Calculated properties

At the r2SCAN ΔSCF on r2SCAN+rVV10 geometries level, a surface O atom (bonded to Ti; accepting an H bond from N, accepting 2 H bonds from O; 0.2 Å below the adsorbate-free surface's top heavy atom) beside reacted HNMe2 (turned into C2H8N (with H from the slab, with no bond to the surface)) on hydroxylated anatase TiO2(001), with 4.7 terminal OH per nm² (coverage 0.78 per nm²) (remark: the real surface's full reconstruction is left out; other products may be lower) shows an O 1s BE (vs. E_vac of the adsorbate-free surface, one-point calibration to experiment) of 535.31 eV, a XPS chemical shift of O 1s from the substrate component of -0.34 eV, a ΔBE_initial(O 1s) vs. substrate peak of -0.67 eV and a final-state (screening) contribution to the O 1s binding energy shift from the substrate line of 0.33 eV. At the HSE06 ΔSCF on r2SCAN+rVV10 geometries level, a surface O atom (bonded to Zr, and to Hf of the adsorbate; accepting an H bond from O; 0.4 Å above the adsorbate-free surface's top heavy atom) beside the adsorbed product of the step O-Hf(NMe2)3* + H2O → O-Hf(NMe2)2(OH)* + HNMe2 (earlier: Hf(NMe2)4 binds at O-H and loses NMe2 as HNMe2) on hydroxyl-covered monoclinic ZrO2(-111) with a bridging OH density of 4.5 × 10¹⁴ cm⁻² (0.75 nm⁻² coverage) (remark: its lab check passed, but had no case like this; the product may have lower forms) shows an O 1s BE (vs. E_vac of the adsorbate-free surface, one-point calibration to experiment) of 534.56 eV and a XPS chemical shift of O 1s from the substrate component of -0.07 eV. At the PBEsol ΔSCF on r2SCAN geometries level, an O atom (bonded to 1 Si at 1.61 Å and 1 Ru at 2.04 Å with an angle of 146°; 2.1 Å from the defect's centre; 2.0 Å into the amorphous SiO2 from the electrode's outer plane) at an O vacancy (3.8 Å into the amorphous SiO2 from the electrode's outer plane) in a stack of amorphous SiO2 film with Ru(0001) top and bottom electrodes and 1.1 × 10¹⁴ cm⁻² of extra oxygen (remark: atoms' shifts narrowly missed their lab check; one small model of the interface; the oxide's binding energies are probably too high) shows an O 1s XPS peak position in binding energy (EF = 0, calibrated to one measured peak) of 529.97 eV. According to r2SCAN ΔSCF on r2SCAN+rVV10 geometries, an O atom (in OH; bonded to H, and to 2 Pt of the surface) of the adsorbed product of the step H2O → OH* + H* (H2O dissociates at a bond to H) on pristine platinum (111) substrate (0.94 nm⁻² coverage) (remark: the program warned about the relaxation's electronic state; the product may have lower forms) has an O 1s core-level binding energy (CLBE, Fermi-level reference, aligned to one measured peak) of 530.37 eV. At the r2SCAN ΔSCF on r2SCAN+rVV10 geometries level, an O atom (bonded to C) of intact adsorbed Co(CO)3(NO) on bare Mo(110) (coverage 0.89 per nm²) (remark: its lab check passed, but had no case like this; a charge-transfer final state, so the main line may lie higher) shows an O 1s core-level binding energy (CLBE, Fermi-level reference, aligned to one measured peak) of 532.43 eV. At the r2SCAN ΔSCF on r2SCAN+rVV10 geometries level, a surface O atom (bonded to Mo of the adsorbate; 1.0 Å above the adsorbate-free surface's top heavy atom) beside reacted MoF6 (split into F5MoO (with O from the slab, on Zn) and F (on Zn)) on fluorinated wurtzite ZnO(10-10), with 11.9 F per nm² (coverage 0.75 per nm²) (remark: its lab check passed, but had no case like this; the surface is metastable, as it has a lower form; other products may be lower; less sure, as electrons probably drifted into a level that the hole pulls down) shows an O 1s BE (vs. E_vac of the adsorbate-free surface, one-point calibration to experiment) of 538.53 eV, a XPS chemical shift of O 1s from the substrate component of 1.36 eV and a final-state (screening) contribution to the O 1s binding energy shift from the substrate line of 0.25 eV. At the PBEsol ΔSCF on r2SCAN+rVV10 geometries level, a surface O atom (bonded to 2 H and Al; donating an H bond to O; 0.1 Å below the adsorbate-free surface's top heavy atom) beside reacted HBr (split into Br (on Al) and H (on O)) on hydroxylated α-Al2O3(0001) substrate with 5.1 × 10¹⁴ terminal and 5.1 × 10¹⁴ bridging OH groups per cm² (0.73 nm⁻² coverage) (remark: its lab check passed, but had no case like this; other products may be lower) shows an O 1s BE (vs. E_vac of the adsorbate-free surface, one-point calibration to experiment) of 539.52 eV and a XPS chemical shift of O 1s from the substrate component of 3.01 eV. According to r2SCAN ΔSCF on r2SCAN+rVV10 geometries, a surface O atom (bonded to 3 Hf, and to Ga of the adsorbate; 1.7 Å below the adsorbate-free surface's top heavy atom) beside the adsorbed product of the step O-H* + O-Ga(OH)2* → (O)2Ga(OH)* + H2O (earlier: GaMe3 binds at O-H and loses Me as CH4, then H2O replaces the grafted group's Me with OH, releasing CH4 (twice)) on OH-terminated m-HfO2(-111) (terminal OH: 2.3 nm⁻², bridging OH: 2.3 nm⁻²) (0.76 nm⁻² coverage) (remark: its lab check passed, but had no case like this; the product may have lower forms) has an O 1s BE (vs. E_vac of the adsorbate-free surface, one-point calibration to experiment) of 535.17 eV, a XPS chemical shift of O 1s from the substrate component of -0.03 eV, a ΔBE_initial(O 1s) vs. substrate peak of -0.17 eV and a final-state (screening) contribution to the O 1s binding energy shift from the substrate line of 0.14 eV.